Simulation summary

formula, space group, theory, remark, net magnetization [μB/atom]
OsRe₄WC₄, P6̄m2, r2SCAN, -, 0.0
AgNbSiS4, Amm2, r2SCAN+rVV10, -, 0.0
Ti₂MnNiN₄, P4/mmm, r2SCAN, -, 0.0
LiTmTa5, P63/mmc, r2SCAN, 4f moments left out, 0.0
CoMnP₂, Pmc2₁, r2SCAN, -, 0.0
Al₂Ag₃La₃, Cmcm, r2SCAN, the magnetic order is undecided, 0.1
TiCr₂BaO₆, Cmcm, r2SCAN+U, -, 0.0
AlGaBN₃, P2₁, r2SCAN, -, 0.0
TiFeCu₄O₆, P1̄, r2SCAN+U, -, 0.0
GaLaBa₂S₅, Pnma, r2SCAN, -, 0.0
Sr2Sc2O5, C2/m, r2SCAN, -, 0.0
ZrPd₂BiS₆, P2/m, r2SCAN+rVV10, -, 0.0
Ba₃Ge₂, R3̄, r2SCAN, the magnetic order is undecided, 0.1
NbRuCa₂O₇, Ima2, r2SCAN, -, 0.0
Ti₇SiN₈, Fm3̄m, r2SCAN, -, 0.0
Cu3AlTe4, I-42m, BEEF-vdW, -, 0.0
CuY₂O₄, Cmce, r2SCAN, -, 0.0
Sc2TiO5, Cmc21, r2SCAN+U, -, 0.0
Mn2HfTe4, P2/m, r2SCAN+rVV10, -, 0.0
TiSr₂O₃, Immm, r2SCAN, -, 0.0
Ru₃GdB₂, P6/mmm, r2SCAN, -, 1.1
CrMgCuTe₃, R3m, r2SCAN+rVV10, the magnetic order is undecided, 0.5
MoZnO₃, R3̄c, r2SCAN+U, the magnetic order is undecided, 0.4
Co₃NbP₂, Amm2, PBEsol, -, 0.2